DFT results

* cubic MgFeIr$_{2}$ in Fm$\bar{3}$m, cubic: rVV10 elastic constant C12 148.4 GPa, elastic constant C44 118.4 GPa, largest spin moment on one atom 3.151 μB, magnetocrystalline anisotropy (positive for an easy axis) 0.000 meV/atom, magnetocrystalline anisotropy per volume (positive for an easy axis) 0.000 MJ/m³, orbital moment of the most magnetic element 0.132 μB
* cubic SiN$_{2}$ in Pa$\bar{3}$, cubic, Cu substitutional on Si, 1 of 8 replaced: LAK calculated widest gap near the Fermi level 4.111 eV, calculated gap between filled and empty levels 0.000 eV
* tetragonal Si$_{11}$C in P$\bar{4}$m2, tetragonal, P substitutional on Si (site 4 of 6), 1 of 44 replaced: r2SCAN meta-GGA lattice constant a 3.718 Å, lattice constant c 15.81 Å, mean distance from the doped site to its 4 nearest neighbours 2.318 Å, change in volume per atom -0.495 %
* monoclinic YSc$_{5}$S$_{6}$ in C2/m, monoclinic, neutral antisite Y on the Sc sublattice (site 2 of 3), cell size N$_{atoms}$ = 36: r²SCAN+rVV10 density of states within about 0.4 eV of the Fermi level 0.500 states/eV per atom
* Zr5C4N in Immm, neutral N-on-C antisite (site 1 of 2), 30-atom cell: DFT (PBEsol) density of states within about 0.4 eV of the Fermi level 0.187 states/eV per atom
* tetragonal Co$_{4}$PtNi$_{15}$ in P4/mmm, tetragonal, Ga substitutional on Co (site 1 of 2), 25% Ga-doped: rMS-RPBEl density of states within about 0.4 eV of the Fermi level 0.983 states/eV per atom, spin polarisation near the Fermi level -60.07 %, net spin moment of the cell 14.83 μB, largest spin moment on one atom 1.906 μB
* monoclinic VFe$_{5}$C$_{2}$ in P2$_{1}$, monoclinic: PBEsol+DMFT largest lasting moment of a d shell in the paramagnet 1.012 μB, largest instantaneous moment of a d shell 2.042 μB, mass enhancement of the quasiparticles 2.138
* SnSSe, Bi substitutional on S in a sheet, 1 of 12 replaced: HSE06 hybrid DFT (remark: doubtful) ionization potential 6.20 eV
* trigonal Ti$_{6}$NiBi$_{2}$ in P31m, trigonal, neutral O interstitial, cell size N$_{atoms}$ = 27: DFT (PBEsol) density of states within about 0.4 eV of the Fermi level 0.920 states/eV per atom
* monoclinic Rb$_{2}$KYF$_{6}$ in P2$_{1}$/c, monoclinic, neutral Xe interstitial, cell size N$_{atoms}$ = 40: HISS calculated widest gap near the Fermi level 8.682 eV, calculated gap between filled and empty levels 8.682 eV
* rhombohedral Sc$_{4}$RhPt$_{2}$Zn in R$\bar{3}$m, rhombohedral, (10$\bar{1}$0) surface plane, 5.3 Å thick film: DFT (PBEsol) density of states within about 0.2 eV of the Fermi level 0.826 states/eV per atom
* Pt7Pd2 in P-31m: PET-OMat-S (machine-learned potential) elastic constant C44 34.65 GPa, Poisson's ratio (Hill average) 0.416, longitudinal speed of sound in a polycrystal 3.869 km/s, transverse speed of sound in a polycrystal 1.468 km/s, elastic Debye temperature 198.8 K
* tetragonal Cu$_{8}$Se in I4/mmm, tetragonal, (1 0 0) surface plane, 3.9 Å thick film: optPBE-vdW calculated band gap 0.00 eV
* hexagonal BaPdO$_{3}$ in P6$_{3}$mc, hexagonal, (11$\bar{2}$0) surface plane, 11.3 Å thick film: HISS calculated smallest direct gap 3.812 eV
* monoclinic Fe$_{2}$PtNi$_{4}$ in Cm, monoclinic, (0 1 0) surface plane, 3.9 Å thick film: r2SCAN meta-GGA work function 4.40 eV
* monoclinic Si$_{5}$Ge$_{3}$SnC in Cm, monoclinic: DFT (PBEsol) volume 19.7 Å³/atom
* tetragonal Ag$_{3}$Cu$_{2}$ in I4/mmm, tetragonal, Li substitutional on Cu, 1 of 10 replaced: DFT (PBEsol) substitution energy -0.40 eV
* rhombohedral ThOHCl in R$\bar{3}$m, rhombohedral, two-dimensional crystal, thickness of 2 layers: HISS ionization potential 9.31 eV
* orthorhombic V$_{2}$TaMoS$_{8}$ in Imm2, orthorhombic: rev-vdW-DF2 spin polarisation near the Fermi level -13.88 %, largest spin moment on one atom 0.773 μB
* Hf4NbC2N3 in I4mm: optPBE-vdW (remark: doubtful: it includes the strain energy of another functional's geometry) formation energy -1.48 eV/atom
* monoclinic SrCaAuZn$_{3}$ in Cm, monoclinic: vdW-DF3-opt1 (remark: doubtful: it includes the strain energy of another functional's geometry) energy of mixing from Ca2AuZn3 and Sr2AuZn3 in the Cm structure 9.050 meV/atom
* tetragonal MgPd$_{5}$Te in P4/mmm, tetragonal: HSE06 hybrid DFT density of states within about 0.4 eV of the Fermi level 0.222 states/eV per atom
* tetragonal CsCuBr$_{3}$ in I4/mmm, tetragonal, (1 0 0) surface plane, 14.6 Å thick film: DFT (PBEsol) calculated smallest direct gap 0.432 eV
* Mg2CuAs2O8 in P-1, (001) surface, 18.6 Å film: DFT (PBEsol) surface energy 0.46 J/m2